First-principles data

r²SCAN+U+rVV10 and HSE06 run on CrXeF6 (P2_1/c) finished: static dielectric constant = 4.5